DFT results

Sn2SbBr (Amm2), at 1.5 GPa by LDA → average volume per atom 27.0 Å³/atom
H1 Se1 Y1 (P-6m2, #187), uniaxial strain ∥ [11-20]: -1.2% by PET-OMAD-S+D3(BJ) (machine-learned potential) → average volume per atom 15.3 Å³/atom